DFT results

Task: estimate the r2SCAN result for the (3-2-12) surface of Sr6CaHf(BO3)6 (R-3).
Answer: VBM depth below vacuum (semi-local functional) 6.58 eV and semilocal electron affinity χ = E_vac − EC 1.27 eV

Task: estimate the r2SCAN+rVV10 result for DyBiSe₃ (Pnma, #62).
Answer: rigidity modulus 24 GPa and Young's modulus of elasticity 61 GPa

Q: What does r2SCAN+rVV10 give for the (101̄) face of Ag₂MgSiS₄ (Pc, #7)?
A: The surface energy γ is 0.6 J/m^2.

Task: estimate the r2SCAN result for Cs(NO₃)₂ (C2/c, #15).
Answer: compression modulus 12 GPa

Q: What does r2SCAN give for the (101) face of CsSrP (Pnma, #62)?
A: The VBM depth below vacuum is 1.9 eV.

Task: estimate the r2SCAN+U result for Cs2NpO4 (I4/mmm).
Answer: maximum atomic magnetic moment μ_max 0.95 μ_B, net magnetization 0.00 T and energy gain of the FM state over the most stable alternative spin configuration -13 meV per magnetic atom

Q: What does r2SCAN+rVV10 give for Ge2SbTe4 (C2/m)?
A: The net magnetization is 0.0 Bohr magnetons per atom.

Task: estimate the r2SCAN+rVV10 result for MnCu₈ (I4/mmm, #139).
Answer: maximum atomic magnetic moment μ_max 3.87 μ_B, net magnetization 0.00 T, abs((N_↑ − N_↓)/(N_↑ + N_↓)) at EF 0.00 % and energy gain of the FM state over the most stable alternative spin configuration -42 meV per magnetic atom

Task: estimate the r2SCAN result for the (101) surface of CaY2S2F4 (I4/mmm).
Answer: surface energy γ 0.8 J/m^2

Q: What does r2SCAN give for cubic CaSiO₃ perovskite?
A: The theoretical density is 4.24 g/cm³, the energy above the lowest-energy combination of other phases is 195 meV/atom and the E_coh is 6.14 eV/atom.
As measured, CaSiO3 (Pm-3m) has a density of 4.23 g/cm³ (perovskite, 298 K).

Task: estimate the r2SCAN+U result for Sr₂Cr₂F₁₀·H₂O (Cmce, #64) (remark: the magnetic order is undecided).
Answer: maximum atomic magnetic moment μ_max 2.40 μ_B, net magnetization 0.00 T and energy gain of the FM state over the most stable alternative spin configuration -3 meV per magnetic atom

Q: What does r2SCAN+rVV10 give for the (312) face of Ag₃BiTe₄ (I4̄2m, #121)?
A: The surface energy γ is 0.3 J/m^2.

Q: What does r2SCAN give for Tb2Pd5Ge2 (P4/mmm)?
A: The compression modulus is 132 GPa.

Q: What does r2SCAN give for Sc₅Si₂Bi₂ (Cmce, #64)?
A: The compression modulus is 73 GPa.

Q: What does r2SCAN+rVV10 give for zincblende BeTe?
A: The CBM effective mass is 0.37 m_e.

Task: estimate the DD-RSH-CAM with spin-orbit coupling result for hexagonal YGaO₃ (P6₃cm, #185).
Answer: computed Eg 6.1 eV

Task: estimate the r2SCAN result for Sc₂TiPt₃ (P4/mmm, #123).
Answer: compression modulus 156 GPa

Task: estimate the r2SCAN result for the (100) surface of ScCo2Ni2InSn2 (P-4m2).
Answer: surface energy γ 0.9 J/m^2

Task: estimate the r2SCAN result for tetragonal NaTaO₃ (P4/mbm, #127).
Answer: formation energy of a surface O vacancy 5.66 eV

Q: What does r2SCAN give for the (121) surface of La3Pt4Zn4 (Immm)?
A: The surface energy γ is 1.0 J/m^2.

Q: What does r2SCAN give for Y₄As₃Se (I4/mmm, #139)?
A: The volume is 24 Å3/atom.

Task: estimate the r2SCAN+U+rVV10 result for SrMg₃Cr₈F₄₈ (P1̄, #2).
Answer: volume 12 Å3/atom

Q: What does G₀W₀@r2SCAN give for CdSiP₂ chalcopyrite?
A: The quasi-particle gap from single-shot GW is 2.10 eV.
Experimentally, it has a band gap of 2.2 eV (chalcopyrite, 298 K).

Q: What does the study of a defect (r2SCAN, against HSE06's band edges) give for the N interstitial (Nᵢ) in cubic BaZrO₃ (Pm3̄m, #221)?
A: The defect formation energy at mid-gap under the most favorable growth conditions is 4.89 eV and the interstitial E_f at EF = Eg/2 (elemental chemical potential) is 3.86 eV.